DFT-r2SCAN gives an O atom (bonded to 1 In, 1 Ga and 1 Zn at 1.85 to 2.09 Å) in low-density a-InGaZnO4 (ρ = 5.24 g/cm³) (quenched structure 2, no defects) (remark: such values missed their lab check; a learned potential made the glass) a ¹⁷O quadrupole coupling constant (C_Q) of -2.91 MHz and an asymmetry parameter of the nuclear quadrupole interaction of 0.80.